Simulation summary

Task: estimate the r2SCAN result for cristobalite-type boron orthophosphate (uniaxial strain ε = -0.5% along [110]).
Answer: average electron effective mass 0.56 m_0

Q: What does LDA give for Sc2Ge2Te5 (P-3m1) (-3% biaxial strain in the (0001) plane)?
A: The average electron effective mass is 0.66 m_0.